Relaxed structures from a DFT study of the gas-phase oxidative addition Rh(acac)(cod) + SiH2Cl2 → Rh(SiH2Cl)(acac)(cod)Cl; acac: acetylacetonate, cod: 1,5-cyclooctadiene

They can include metastable forms and fragments. Learned potentials proposed many of the starting structures.

A free molecule (13 C, 2 Cl, 21 H, 2 O, 1 Rh and 1 Si atoms, singlet), relaxed in ωB97X-D3(BJ):
40
pbc="F F F"
Rh -0.487 0.074 0.288
C 3.434 1.567 1.767
H 4.003 2.478 1.54
H 3.172 1.567 2.838
H 4.054 0.679 1.579
C 2.15 1.463 0.972
O 1.581 0.34 1.011
C 1.702 2.609 0.268
H 2.32 3.503 0.344
C 0.582 2.693 -0.56
C 0.305 3.974 -1.309
H 1.095 4.723 -1.17
H -0.655 4.382 -0.954
H 0.189 3.75 -2.38
O -0.28 1.775 -0.796
C -1.546 -1.678 1.112
H -2.157 -1.286 1.928
C -0.182 -1.783 1.351
H 0.186 -1.417 2.312
C 0.741 -2.71 0.574
H 0.174 -3.604 0.276
H 1.531 -3.061 1.254
C 1.399 -2.05 -0.653
H 1.643 -2.812 -1.415
H 2.347 -1.59 -0.346
C 0.553 -0.966 -1.285
H 1.107 -0.166 -1.785
C -0.806 -1.065 -1.563
H -1.22 -0.339 -2.265
C -1.607 -2.343 -1.351
H -2.377 -2.398 -2.133
H -0.94 -3.203 -1.51
C -2.286 -2.427 0.024
H -2.411 -3.48 0.337
H -3.3 -2.01 -0.048
Cl -1.163 1.288 2.169
Si -2.72 0.789 0.122
H -3.656 0.196 1.098
H -2.794 2.255 0.053
Cl -3.68 0.283 -1.694
